crystal, space group, theory, volume [Å³ per atom]
TiTa3NbC5, R3m, SevenNet-l3i5 (machine-learned potential), 11.1
HfZrGe₂O₈, Pmmm, PBE, 11.5
ordered Sn₀.₅Si₀.₅O₂, C222₁, PBE, 17.4
CrPtSi, Pnma, PBE, 14.5